compound	symmetry	system	theory	result
GeSi2N4	Pm	-	TPSS	calculated electronic band gap 3.62 eV
YLuO₃	P3m1, #156	uniaxial [0001] strain of +0.8%	GGA-PBEsol	calculated E_g^dir 4.370 eV